C6H8N2S4 [P2_1/c, No. 14]; r²SCAN+rVV10; effective mass of electrons 1.90 m0
Ca2ScWO6 [C2/m]; r²SCAN+U; Pugh's ratio B/G 2.10; longitudinal wave speed cL 7.07 km/s; vt 3.81 km/s; average sound velocity 4.25 km/s; Debye temperature 550 K; minimum lattice thermal conductivity 1.5 W/mK
Y2Co2Ga [Immm, No. 71]; r2SCAN; bare conduction-electron plasma energy Ep 3.30 eV; minimum principal-axis bare plasma energy ħω_p,min 2.61 eV; lowest volume plasmon energy Ep 13.59 eV; −ε1/ε2 at 633 nm 0.00; solar energy absorption of an opaque layer 45 %; luminous transmittance of a 10 nm thick film 26 %
K2BiInO4 [P2/m, No. 10]; r2SCAN; ⟨V_Bader⟩(K) 18.2 Å^3; ⟨V_Bader⟩(Bi) 18.3 Å^3; ⟨V_Bader⟩(In) 12.8 Å^3; ⟨V_Bader⟩(O) 15.1 Å^3
Ti8C4N [R-3m, No. 166]; r2SCAN (remark: metallic, and in good metals electrons carry most of the heat); Pugh's ratio B/G 1.53; longitudinal wave speed cL 8.58 km/s; vt 5.07 km/s; average sound velocity 5.62 km/s; Debye temperature 727 K; minimum lattice thermal conductivity 2.0 W/mK
Fr2SnPoS2 [C2/m]; r²SCAN+rVV10; occupied S 3p band centre relative to the VBM -2.12 eV
Sc8NiCu2 [C2/m, No. 12]; r2SCAN; (ρλ)_max (worst transport axis) 67.6 ×10⁻¹⁶ Ω m²; current spin polarisation P 37 %
NaLiCr2Se4 [Imma, No. 74]; r2SCAN; theoretical minimum direct band gap 1.28 eV